## TaNi4Al3 in R-3m
r²SCAN results
ratio of the two largest principal plasma energies (smaller/larger): 1
flat-surface absorptance averaged over the solar spectrum: 46 %
visible light transmittance of a film 10 nm thick: 28 %
negative of the ratio of the real to the imaginary part of the permittivity at 633 nm: 0.00
power reflection coefficient at 633 nm: 50 %
reflectance difference between polarizations at 633 nm: 1 points

## In$_4$SbTe$_3$ in I4/mmm
r²SCAN+rVV10 results
ratio of the two largest principal plasma energies (smaller/larger): 1
flat-surface absorptance averaged over the solar spectrum: 41 %
visible light transmittance of a film 10 nm thick: 20 %
negative of the ratio of the real to the imaginary part of the permittivity at 633 nm: 0.00
power reflection coefficient at 633 nm: 47 %
reflectance difference between polarizations at 633 nm: 2 points

## Hf$_4$MnN$_2$ in Cmcm
r²SCAN results
ratio of the two largest principal plasma energies (smaller/larger): 0.43
flat-surface absorptance averaged over the solar spectrum: 48 %
visible light transmittance of a film 10 nm thick: 27 %
negative of the ratio of the real to the imaginary part of the permittivity at 633 nm: 0.00
power reflection coefficient at 633 nm: 52 %
reflectance difference between polarizations at 633 nm: 6 points

## Co2Al in P-3m1
r²SCAN results
ratio of the two largest principal plasma energies (smaller/larger): 1
flat-surface absorptance averaged over the solar spectrum: 38 %
visible light transmittance of a film 10 nm thick: 37 %
negative of the ratio of the real to the imaginary part of the permittivity at 633 nm: 0.75
power reflection coefficient at 633 nm: 65 %
reflectance difference between polarizations at 633 nm: 5 points

## TaNb$_3$In$_2$C$_2$ in P3m1
r²SCAN results
ratio of the two largest principal plasma energies (smaller/larger): 1
flat-surface absorptance averaged over the solar spectrum: 48 %
visible light transmittance of a film 10 nm thick: 24 %
negative of the ratio of the real to the imaginary part of the permittivity at 633 nm: 0.00
power reflection coefficient at 633 nm: 46 %
reflectance difference between polarizations at 633 nm: 3 points

## Chevrel-phase SmMo$_6$S$_8$
r²SCAN results
ratio of the two largest principal plasma energies (smaller/larger): 0.49
flat-surface absorptance averaged over the solar spectrum: 60 %
visible light transmittance of a film 200 nm thick: 0.00 %
negative of the ratio of the real to the imaginary part of the permittivity at 555 nm: 0.00
power reflection coefficient at 555 nm: 45 %
reflectance difference between polarizations at 555 nm: 1 points

## Fe2Ni3 in I4/mmm
r²SCAN results
ratio of the two largest principal plasma energies (smaller/larger): 1
flat-surface absorptance averaged over the solar spectrum: 33 %
visible light transmittance of a film 10 nm thick: 17 %
negative of the ratio of the real to the imaginary part of the permittivity at 633 nm: 0.14
power reflection coefficient at 633 nm: 61 %
reflectance difference between polarizations at 633 nm: 0 points

## Sc2Pt4GaGe in Amm2
r²SCAN results
ratio of the two largest principal plasma energies (smaller/larger): 0.60
flat-surface absorptance averaged over the solar spectrum: 49 %
visible light transmittance of a film 10 nm thick: 23 %
negative of the ratio of the real to the imaginary part of the permittivity at 633 nm: 0.00
power reflection coefficient at 633 nm: 51 %
reflectance difference between polarizations at 633 nm: 6 points